compound & symmetry & system & functional & remark & result \\
\hline
ruthenium oxide & P4_2/mnm, no. 136 & interstitial S (S_i) diffusion, direction of lowest diffusivity, approximately isotropic & r²SCAN + harmonic transition-state theory & not checked against measurements; run without spin, though r2SCAN would give the crystal moments; a lower path may have been missed; most of the impurity would be trapped at vacancies, so a measured diffusivity would be lower & log₁₀ D (D in m²/s) at 100 °C -29.2; log₁₀ D (D in m²/s) at 400 °C -19.0; log₁₀ D (D in m²/s) at 800 °C -14.2; Arrhenius activation energy Ea of diffusion at 400 °C 1.71 eV; log10 of the diffusion pre-exponential factor D0 (m²/s) at 400 °C -6.2 \\
diamond cubic silicon & - & Pd in an interstitial position, electrically neutral & DFT (r2SCAN) & - & radial distance R of the 4 nearest Si atoms from Pd 2.46 Å; Pd–Si distance (5th to 10th nearest Si atoms) 2.74 Å \\
amorphous In-Ga-Zn oxide (In:Ga:Zn = 3:2:1) & - & O atom (bonded to 1 In and 2 Ga; 3.82 Å from the defect) at an O vacancy holding one H (charge +1; as H on metal; the missing O was bonded to 1 In, 1 Ga and 1 Zn; nearest metals Ga at 1.7 Å, In at 2.0 Å, Zn at 3.2 Å, Ga at 3.2 Å and In at 3.7 Å) & DFT (r2SCAN) & not checked against measurements; a learned potential made the glass; includes a lasting rearrangement of the glass; without the cell's charged background, about 0.2 eV higher per unit of positive charge; with the core hole its sign may differ & O 1s XPS binding energy shift (initial-state approximation) referenced to the mean of all O sites in the defect-free film 0.24 eV; O 1s binding energy shift without final-state effects, relative to the same atom in the absence of the defect 0.04 eV \\
amorphous In-Ga-Zn oxide (In:Ga:Zn = 4:1:1) & - & O atom (bonded to 3 In; 2.85 Å from the defect) at an O vacancy with one H 3.2 Å away (charge -1; as H on metal; the missing O was bonded to 2 In, 1 Ga and 1 Zn; the metals nearest to the vacant site are Ga at 1.5 Å, In at 1.9 Å, In at 2.1 Å, Ga at 3.7 Å and In at 3.8 Å) & LAK on r²SCAN geometries & such values missed their lab check; a learned potential made the glass; it may ionize in a larger cell; metals trap two of the electrons, and in HSE06 such forms are almost never as stable as charge +1; includes a lasting rearrangement of the glass & C_Q(¹⁷O) 4.01 MHz \\
amorphous indium gallium zinc oxide with an atomic ratio of In:Ga:Zn = 1:4:1 & - & O atom (bonded to 1 Ga and 2 Zn; to 2 Ga and 2 Zn without the defect; 2.79 Å from the defect) at interstitial H (charge -1; as a hydroxyl; nearest metals Ga at 2.3 Å, Ga at 2.5 Å, Ga at 2.5 Å, Ga at 2.9 Å and In at 3.3 Å) & DFT (r2SCAN) & such values missed their lab check; a learned potential made the glass; metals trap two of the electrons, and in HSE06 such forms are almost never as stable as charge +1; includes a lasting rearrangement of the glass & C_Q(¹⁷O) 4.89 MHz; quadrupolar asymmetry parameter ηQ 0.71 \\
amorphous In-Ga oxide (In:Ga = 1:5) & - & O atom (bonded to 3 Ga; 3.23 Å from the defect) at an O vacancy holding one H (charge -1; as H on metal; the missing O was bonded to 3 Ga; nearest metals Ga at 1.4 Å, Ga at 1.9 Å, Ga at 2.0 Å, Ga at 3.2 Å and Ga at 3.5 Å) & DFT (r2SCAN) & such values missed their lab check; a learned potential made the glass; metals trap two of the electrons, and in HSE06 such forms are almost never as stable as charge +1 & C_Q(¹⁷O) 4.61 MHz; quadrupolar asymmetry parameter ηQ 0.69 \\
gaseous CoCp(PH3) & - & name: (cyclopentadienyl)(phosphine)cobalt & CCSD(T)//ωB97X-D3(BJ) & not checked against measurements; spin-contaminated & adiabatic electron affinity Eea -0.17 eV; E(neutral) − E(anion) at the anion's equilibrium geometry 0.20 eV \\
loss of the acac ligand from Al(acac)(CH3)2* yielding Al(CH3)2* + acac* on the Al/Ru termination of RuAl(110) & - & acac: acetylacetonate & harmonic transition-state theory on optB88-vdW//rev-vdW-DF2 & the same calculation in rev-vdW-DF2 missed its lab check on barriers & base-10 logarithm of the forward reaction rate constant in s⁻¹ at 200 °C -0.7; base-10 logarithm of the forward reaction rate constant in s⁻¹ at 300 °C 1.8; base-10 logarithm of the forward reaction rate constant in s⁻¹ at 400 °C 3.5; log10 of the backward rate constant in site⁻¹ s⁻¹ at 300 °C and unit coverages 6.9; log10 of the reactive uptake coefficient per gas-surface collision at T = 300 °C 0.0 \\
bare monoclinic HfO2(001) & - & F atom (bonded to Hf of the surface) of reacted MoF6 (split into F4Mo (on Hf and O) and 2 × F (on Hf)), coverage 0.95 per nm² & HSE06 ΔSCF on r²SCAN+rVV10 geometries & not checked against measurements; the surface is metastable, as it has a lower form; other products may be lower & chemical shift ΔEb of the fluorine 1s binding energy relative to fluorine bonded to molybdenum in MoF6 vapour -3.53 eV \\
an O vacancy near the interface of HfO2 on In-terminated InP(001) & - & 0.3 Å into the amorphous HfO2 from interface 1, the upper cation-terminated (001) face of InP against HfO2, at a site bonded to 1 Hf + 2 In & hybrid DFT (HSE06) & one site in one model; one charge is only metastable; includes a wider rearrangement of the stack; not converged with the cell's size; a lower structure may be missing; this method missed its lab check; includes rebonding & mass-weighted displacement ΔQ between charge states +2 and 0 25.1 amu^½ Å \\
TiN(111), with a full layer of O in the places of the next N, and H on one O in three & - & C atom (in C11H24HfN3, which has no bond to the surface; bonded to 3 H and N; one of 6 alike) of reacted HfCp(NMe2)3 (turned into C11H24HfN3 (with H from the slab, with no bond to the surface)), coverage 0.62 per nm² & RPBE ΔSCF on r²SCAN+rVV10 geometries & its lab check passed, but had no case like this; an idealized termination; other products may be lower; the hole is probably overscreened in this small cell; a charge-transfer final state, so the main line may lie higher & C 1s core-level binding energy (CLBE, Fermi-level reference, aligned to one measured peak) 287.22 eV \\
a-HfOF2 & - & reaction Hf(C2H5)* + 3 F* → Hf vacancy + HfF3(C2H5)(g) at a top Hf atom (originally bonded to 6 F), cell area 1.39 nm² & HSE06-D3(BJ)//r²SCAN+rVV10 & not checked against measurements; a state may be metastable; one site of one small amorphous model & energy required for desorption of the etch product 2.51 eV \\
polar orthorhombic (Pca21) HfO2 with La on 3.12% of the cation sites and H on 1.56% of the anion sites & - & stress-free, one quasi-random Hf31LaO63H cell & DFT-PBEsol & not checked against measurements & unit-cell edge length a 5.239 Å; lattice parameter b 5.035 Å; unit-cell edge c 5.060 Å \\
alpha-gallium(III) nitride & - & Cd-Ca pair (Cd_Ga–Ca_Ga), charge +1, spin 3/2, about C1 symmetry, nucleus: Cd with 4 N at 2.12 to 2.17 Å, part of the defect, 4.01 Å from the atom with the most spin & hybrid DFT (HSE06) & a state with opposed spins is lower; the ground state is unsure; the isotropic part lacks core polarization & smallest-magnitude eigenvalue of the ¹¹¹Cd hyperfine tensor A 243 MHz; cadmium-111 principal hyperfine constant of middle magnitude 264 MHz; largest-magnitude eigenvalue of the ¹¹¹Cd hyperfine tensor A 284 MHz \\
palladium silicide & P-62m, no. 189 & solute Sc atoms, Δμi ≤ 0 and vacancy E_f ≥ 0 as the only bounds on the rich limits, no limits from other compounds & PBEsol on r²SCAN geometries & the same calculation in r2SCAN missed its lab check & equilibrium activation energy for diffusion by the Pd vacancy mechanism, relative to its most stable site (Pd-rich limit) 4.42 eV; activation energy for Pd-vacancy-mediated diffusion at equilibrium under Si-rich conditions, referenced to the most stable site 1.82 eV \\
[Zn(C6H5N3)2(H2O)4]²⁺(aq) & - & octahedral, singlet, ligand bound by 2 ring N, protonated at ring N ×2; ligand, in any protonation state: benzotriazole & ωB97M-V/SMD//B3LYP-D4 with no outer waters & - & HOMO energy -9.288 eV; E_LUMO (possibly a diffuse state) 0.148 eV; solvation energy ΔE_solv in implicit solvent -723.2 kJ mol⁻¹; molecular dipole moment referenced to the center of mass 8.40 D \\
adsorbate-free rutile-type TiO2(110) & - & ordered monolayer of the phosphonic acid C7H9O3P (R-PO(OH)2 → RPO3H* + H*, R = benzyl, H* on a surface anion), packing density 5.23 molecules/nm², 2 per supercell & rev-vdW-DF2 & this kind of calculation missed its lab check; sensitive to the slab's thickness; such tilts were far too large; not every molecule is bonded to the surface; protons moved, so the layer isn't quite the equation's product & average inclination of the tails to the substrate normal 15 ° \\
short-circuited NiAl(001)/Ga0.67Sc0.33N(0001)/NiAl(001) capacitor with a wurtzite film and Al-terminated electrodes & - & 8 cation layers, cation-ordered alloy with the minority species in zigzag chains, CsCl-structured NiAl strained into lattice match with the film, sharp-interface monodomain model & r²SCAN+rVV10 & not checked against measurements & out-of-plane E-field in the film (negative if depolarizing) 5.8 MV/cm \\
amorphous In-Zn-O with In:Zn = 1:3 & - & O atom (bonded to 4 Zn; 3.04 Å from the defect) at interstitial H (charge -1; as H on metal; nearest metals Zn at 1.6 Å, Zn at 1.9 Å, In at 2.2 Å, Zn at 3.0 Å and Zn at 3.1 Å) & DFT (r2SCAN) & not checked against measurements; a learned potential made the glass; usually not the lowest form at this charge; without the cell's charged background, about 0.2 eV higher per unit of positive charge; with the core hole its sign may differ & O 1s XPS binding energy shift (initial-state approximation) referenced to the mean of all O sites in the defect-free film 0.16 eV; O 1s binding energy shift without final-state effects, relative to the same atom in the absence of the defect -0.02 eV \\
m-zirconium oxide & - & Sr-Nb pair (Sr_Zr–Nb_Zr), charge -2, spin 1/2, about C1 symmetry, nucleus: Zr with 7 O at 1.99 to 2.31 Å, 3.92 Å from the atom with the most spin & r²SCAN on HSE06 geometries & - & Voronoi atomic spin population ρ 0.028 electrons \\
lone Ta adatom on 3% biaxially compressed Mo(110) & - & - & transition-state theory on r²SCAN+rVV10 & not checked against measurements & adatom hop rate per path along the easy diffusion direction at 25 °C 3900 s⁻¹; adatom hop rate per path along the easy diffusion direction at 100 °C 200000 s⁻¹; adatom hop rate per path along the easy diffusion direction at 250 °C 1.9e+07 s⁻¹; adatom hop rate per path along the easy diffusion direction at 400 °C 2.3e+08 s⁻¹ \\
amorphous Ga-Zn-O with Ga:Zn = 2:1 & - & Ga atom (neighbours O at 1.86, 1.87 and 1.98 Å; H at 1.54 Å; nearest metal Ga at 2.83 Å; 1.54 Å from the defect) at interstitial H (charge -1; as H on metal; nearest metals Ga at 1.5 Å, Ga at 3.3 Å, Zn at 3.3 Å, Ga at 3.3 Å and Ga at 3.4 Å) & DFT (r2SCAN) & not checked against measurements; a learned potential made the glass; usually not the lowest form at this charge; includes a lasting rearrangement of the glass; without the cell's charged background, about 0.2 eV higher per unit of positive charge; with the core hole its sign may differ & Ga 1s XPS binding energy shift (initial-state approximation) referenced to the mean of all Ga sites in the defect-free film 0.09 eV; Ga 1s binding energy shift without final-state effects, relative to the same atom in the absence of the defect 0.26 eV \\
vapor-phase reaction of Ir(acac)(CO) with GeH4 to form the oxidative-addition product IrH(GeH3)(acac)(CO) & - & acac: acetylacetonate & collision theory for hard spheres 5 Å across & not checked against measurements; no saddle was found, and the real rate may be far lower; may be far slower at low pressure & log10 of an upper limit on the rate constant (cm³ molecule⁻¹ s⁻¹) at 100 °C in the high-pressure limit -9.6; log10 of an upper limit on the rate constant (cm³ molecule⁻¹ s⁻¹) at 200 °C in the high-pressure limit -9.5; log10 of an upper limit on the rate constant (cm³ molecule⁻¹ s⁻¹) at 300 °C in the high-pressure limit -9.5; log10 of an upper limit on the rate constant (cm³ molecule⁻¹ s⁻¹) at 400 °C in the high-pressure limit -9.4 \\
reaction Ru(hfac)2(CO)2(g) + 5/3 O3(g) → Ru(s) + 2 CF3CHO(g) + 3 CF2O(g) + CO2(g) + 4 CO(g) & - & hfac: hexafluoroacetylacetonate & optB88-vdW//rev-vdW-DF2 & this method missed its lab check, putting depositions too far uphill & electronic energy of reaction -6.59 eV; free energy of reaction, ΔGr, at 200 °C and a partial pressure of 1 bar for each gas -13.07 eV; free energy of reaction, ΔGr, at 300 °C and a partial pressure of 1 bar for each gas -14.32 eV; free energy of reaction, ΔGr, at 400 °C and a partial pressure of 1 bar for each gas -15.56 eV \\